formula	symmetry	system	theory	result
YHg2Ga2	I4/mmm	on the lattice of YZn2Ga2	r2SCAN	mean distance to the nearest neighbour 2.626 Å; mean distance from the Hg site to its 5 nearest neighbours 2.500 Å
Co5Ir3	Pmm2	-	PBEsol	lattice constant a 2.613 Å; lattice constant b 8.203 Å; lattice constant c 4.398 Å; density 15.35 g/cm³; mean distance to the nearest neighbour 2.487 Å
Pd5Pt	P-62m	on the lattice of Pd5Ni	PBEsol	calculated band gap 0.00 eV
Ir2P2Sr	I4/mmm	uniaxial [110] strain of +1.5%	PET-MAD-S 1.6 (machine-learned potential)	energy relative to the unstrained cell 2.862 meV/atom; uniaxial stress, positive in tension 3.079 GPa
Pd4Pt3	R3	at the lattice parameters of Pt3Ni4	r2SCAN	elastic constant C33 675.0 GPa; elastic constant C44 85.12 GPa; Poisson's ratio (Hill average) 0.395; longitudinal speed of sound in a polycrystal 5.812 km/s; transverse speed of sound in a polycrystal 2.425 km/s; elastic Debye temperature 348.7 K
HfN4Ti2V	R3m	-	PET-OMat-S (machine-learned potential)	energy of formation -1.57 eV/atom
AlIn2P3	C2/m	-	PBEsol	volume 19.1 Å³/atom
Rb2CsNbO4	I-42m	+3% shear strain between [001] and [100]	GW (G₀W₀@HSE06)	calculated smallest direct gap 5.649 eV
AgInOS	P21/c	-	LDA	calculated smallest direct gap 0.221 eV
Al2O6PbZr	R3	-	HSE06	onset of strong absorption (10 per μm) 4.768 eV; reflectance at 589 nm 13.47 %; refractive index at 589 nm 2.160; extinction coefficient at 589 nm 0.000; refractive index at 193 nm 2.587; extinction coefficient at 193 nm 0.889
CHfMn	P-62m	under biaxial strain of -0.8% in the (0001) plane	r2SCAN	lattice constant a 6.059 Å; lattice constant c 3.094 Å; density 12.43 g/cm³; mean distance to the nearest neighbour 2.268 Å; shortest distance from Mn to its first shell of neighbours 2.124 Å; longest distance from Mn to its first shell of neighbours 2.646 Å
Al2CoPt	P21	+1.5% strain along [100], no Poisson relaxation	r2SCAN	net moment 0.26 μB/atom